* amorphous Ga-Zn mixed oxide with a molar Ga-to-Zn ratio of 1:5, Zn atom (bonded to 4 O at 1.88 to 2.10 Å) (the higher in coupling of 2 such), melt-quench model no. 5, without defects: r²SCAN with semicore states (remark: such values missed their lab check; a learned potential made the glass; the sign means little, as η is near 1) nuclear quadrupole coupling constant C_Q of ⁶⁷Zn 24.6 MHz
* amorphous In-Zn mixed oxide with a molar In-to-Zn ratio of 1:3, Zn atom (bonded to 4 O and 1 H; to 4 O without the defect; 1.79 Å from the defect) at an O vacancy with one H 2.4 Å away (charge -1; as H on metal; the missing O was bonded to 1 In and 3 Zn; the metals nearest to the vacant site are In at 1.7 Å, Zn at 1.8 Å, Zn at 2.0 Å, Zn at 2.3 Å and In at 3.3 Å): LAK on r²SCAN geometries (remark: such values missed their lab check; a learned potential made the glass; it may ionize in a larger cell; metals trap two of the electrons, and in HSE06 such forms are almost never as stable as charge +1) nuclear quadrupole coupling constant C_Q of ⁶⁷Zn 30.6 MHz
* amorphous Ga-Zn oxide (Ga:Zn = 1:2), Zn atom (bonded to 4 O at 1.92 to 1.98 Å) (the higher in coupling of 2 such), defect-free, quenched sample 6: LAK on r²SCAN geometries (remark: such values missed their lab check; a learned potential made the glass) nuclear quadrupole coupling constant C_Q of ⁶⁷Zn 18.5 MHz
* a-In–Ga–Zn–O with cation ratio In:Ga:Zn = 1:3:6, Zn atom (bonded to 4 O; 3.47 Å from the defect) at an O vacancy holding one H (charge +1; as H on metal; the missing O was bonded to 1 Ga and 3 Zn; nearest metals Zn at 1.7 Å, Zn at 2.1 Å, Ga at 2.7 Å, Zn at 2.7 Å and Ga at 3.5 Å): LAK on r²SCAN geometries (remark: such values missed their lab check; a learned potential made the glass) nuclear quadrupole coupling constant C_Q of ⁶⁷Zn 18.8 MHz
* amorphous In-Zn mixed oxide with a molar In-to-Zn ratio of 1:2, Zn atom (bonded to 5 O; 3.71 Å from the defect) at interstitial H (charge +1; as a hydroxyl; nearest metals Zn at 2.3 Å, Zn at 2.5 Å, In at 2.7 Å, In at 2.7 Å and In at 2.7 Å): r2SCAN (remark: such values missed their lab check; a learned potential made the glass) nuclear quadrupole coupling constant C_Q of ⁶⁷Zn -15.5 MHz, quadrupolar asymmetry 0.04
* amorphous In-Ga-Zn oxide (In:Ga:Zn = 2:1:3), Zn atom (bonded to 5 O at 1.92 to 2.20 Å), defect-free, quenched sample 6: LAK on r²SCAN geometries (remark: such values missed their lab check; a learned potential made the glass; the sign means little, as η is near 1) nuclear quadrupole coupling constant C_Q of ⁶⁷Zn 27.7 MHz
* amorphous In-Zn mixed oxide with a molar In-to-Zn ratio of 1:5, Zn atom (bonded to 4 O; to 5 O without the defect; 2.56 Å from the defect) at an O vacancy holding two H (charge 0; as two H on metals; the missing O was bonded to 4 Zn; nearest metals Zn at 1.7 Å, Zn at 2.0 Å, Zn at 2.1 Å, Zn at 2.6 Å and In at 3.1 Å): LAK on r²SCAN geometries (remark: such values missed their lab check; a learned potential made the glass) nuclear quadrupole coupling constant C_Q of ⁶⁷Zn -25.5 MHz
* a-In–Ga–Zn–O with cation ratio In:Ga:Zn = 1:4:1, Zn atom (bonded to 4 O at 1.92 to 2.08 Å), melt-quench model no. 6, without defects: LAK on r²SCAN geometries (remark: such values missed their lab check; a learned potential made the glass) nuclear quadrupole coupling constant C_Q of ⁶⁷Zn -23.5 MHz
* amorphous In-Ga-Zn oxide (In:Ga:Zn = 1:1:4), Zn atom (bonded to 4 O; 3.47 Å from the defect) at an O vacancy holding one H (charge +1; as H on metal; the missing O was bonded to 2 Ga and 2 Zn; nearest metals Ga at 1.8 Å, Ga at 1.9 Å, Zn at 2.5 Å, Zn at 2.7 Å and Zn at 3.3 Å): r2SCAN (remark: such values missed their lab check; a learned potential made the glass; includes a lasting rearrangement of the glass) nuclear quadrupole coupling constant C_Q of ⁶⁷Zn -6.7 MHz, quadrupolar asymmetry 0.77
* a-In–Ga–Zn–O with cation ratio In:Ga:Zn = 3:2:1, Zn atom (bonded to 4 O; 3.05 Å from the defect) at an O vacancy (charge 0; the missing O was bonded to 2 In, 1 Ga and 1 Zn; nearest metals Ga at 1.5 Å, In at 2.1 Å, In at 2.6 Å, Zn at 2.9 Å and Zn at 3.0 Å): LAK on r²SCAN geometries (remark: such values missed their lab check; a learned potential made the glass) nuclear quadrupole coupling constant C_Q of ⁶⁷Zn 31.1 MHz
* amorphous In-Zn mixed oxide with a molar In-to-Zn ratio of 1:1, Zn atom (bonded to 4 O; 2.08 Å from the defect) at an O vacancy (charge 0; the missing O was bonded to 2 In and 2 Zn; nearest metals In at 1.7 Å, In at 2.0 Å, Zn at 2.1 Å, Zn at 2.5 Å and In at 3.6 Å): r2SCAN (remark: such values missed their lab check; a learned potential made the glass) nuclear quadrupole coupling constant C_Q of ⁶⁷Zn 26.3 MHz, quadrupolar asymmetry 0.11
* amorphous Ga-Zn mixed oxide with a molar Ga-to-Zn ratio of 2:1, Zn atom (bonded to 4 O at 1.91 to 2.03 Å) (the lower in coupling of 2 such), melt-quench model no. 4, without defects: LAK on r²SCAN geometries (remark: such values missed their lab check; a learned potential made the glass; the sign means little, as η is near 1) nuclear quadrupole coupling constant C_Q of ⁶⁷Zn -15.9 MHz
* amorphous In-Zn oxide (In:Zn = 2:1), Zn atom (bonded to 4 O; 2.47 Å from the defect) at interstitial H (charge -1; as a hydroxyl; nearest metals Zn at 2.5 Å, Zn at 2.6 Å, Zn at 2.6 Å, In at 2.7 Å and In at 2.8 Å): HSE06 on r²SCAN geometries (remark: such values missed their lab check; a learned potential made the glass; it may ionize in a larger cell; metals trap two of the electrons, and in HSE06 such forms are almost never as stable as charge +1) nuclear quadrupole coupling constant C_Q of ⁶⁷Zn 38.6 MHz
* amorphous Ga-Zn mixed oxide with a molar Ga-to-Zn ratio of 1:1, Zn atom (bonded to 4 O at 1.90 to 2.06 Å) (the higher in coupling of 2 such), melt-quench model no. 3, without defects: LAK on r²SCAN geometries (remark: such values missed their lab check; a learned potential made the glass) nuclear quadrupole coupling constant C_Q of ⁶⁷Zn 25.3 MHz
* a-In–Ga–Zn–O with cation ratio In:Ga:Zn = 1:2:1, Zn atom (bonded to 4 O; to 5 O without the defect; 3.49 Å from the defect) at an O vacancy (charge 0; the missing O was bonded to 1 In, 1 Ga and 1 Zn; nearest metals In at 1.3 Å, Ga at 1.7 Å, Zn at 3.2 Å, In at 3.4 Å and Zn at 3.5 Å): HSE06 on r²SCAN geometries (remark: such values missed their lab check; a learned potential made the glass; includes a lasting rearrangement of the glass) nuclear quadrupole coupling constant C_Q of ⁶⁷Zn 13.5 MHz
* InGaZnO₄ quenched into the amorphous state at 270 K ps⁻¹, Zn atom (with a share of the trapped electrons; neighbours O at 1.91 and 1.93 Å; nearest metal In at 2.61 Å; 1.48 Å from the defect) at an O vacancy with one H 3.6 Å away (charge -1; as H on metal; the missing O was bonded to 2 In and 1 Ga; the metals nearest to the vacant site are Zn at 1.5 Å, In at 1.9 Å, Zn at 2.1 Å, Zn at 2.6 Å and Ga at 3.0 Å): LAK on r²SCAN geometries (remark: such values missed their lab check; a learned potential made the glass; metals trap two of the electrons, and in HSE06 such forms are almost never as stable as charge +1; includes a lasting rearrangement of the glass) nuclear quadrupole coupling constant C_Q of ⁶⁷Zn 44.3 MHz, quadrupolar asymmetry 0.24
* a-In–Ga–Zn–O with cation ratio In:Ga:Zn = 5:1:6, Zn atom (bonded to 4 O; 3.74 Å from the defect) at an O vacancy with one H 2.7 Å away (charge -1; as H on metal; the missing O was bonded to 1 In, 1 Ga and 1 Zn; the metals nearest to the vacant site are Ga at 1.6 Å, Zn at 1.7 Å, In at 2.3 Å, Zn at 3.2 Å and Zn at 3.7 Å): LAK on r²SCAN geometries (remark: such values missed their lab check; a learned potential made the glass; it may ionize in a larger cell; metals trap two of the electrons, and in HSE06 such forms are almost never as stable as charge +1) nuclear quadrupole coupling constant C_Q of ⁶⁷Zn 28.9 MHz
* amorphous In-Ga-Zn oxide (In:Ga:Zn = 2:1:2), Zn atom (bonded to 4 O; 3.98 Å from the defect) at an O vacancy holding one H (charge +1; as H on metal; the missing O was bonded to 2 In and 1 Ga; nearest metals In at 2.0 Å, Ga at 2.0 Å, In at 2.1 Å, Ga at 3.2 Å and Zn at 3.6 Å): r2SCAN (remark: such values missed their lab check; a learned potential made the glass; includes a lasting rearrangement of the glass) nuclear quadrupole coupling constant C_Q of ⁶⁷Zn 28.0 MHz, quadrupolar asymmetry 0.49
* a-In–Ga–Zn–O with cation ratio In:Ga:Zn = 1:3:2, Zn atom (bonded to 5 O; 3.46 Å from the defect) at an O vacancy (charge 0; the missing O was bonded to 2 Ga and 1 Zn; nearest metals Ga at 1.5 Å, Ga at 1.5 Å, Zn at 2.0 Å, Ga at 2.9 Å and Zn at 3.5 Å): HSE06 on r²SCAN geometries (remark: such values missed their lab check; a learned potential made the glass; the sign means little, as η is near 1) nuclear quadrupole coupling constant C_Q of ⁶⁷Zn -17.6 MHz
* a-In–Ga–Zn–O with cation ratio In:Ga:Zn = 4:2:3, Zn atom (bonded to 4 O; 4.00 Å from the defect) at interstitial H (charge +1; as a hydroxyl; nearest metals In at 2.6 Å, In at 2.7 Å, In at 2.8 Å, In at 2.9 Å and Ga at 3.1 Å): r2SCAN (remark: such values missed their lab check; a learned potential made the glass) nuclear quadrupole coupling constant C_Q of ⁶⁷Zn 31.9 MHz, quadrupolar asymmetry 0.75